Calculated properties

Q: What does r2SCAN+rVV10 give for Os(0001) on WSi2(101) (molybdenum disilicide structure)?
A: The spacing is 1.83 Å.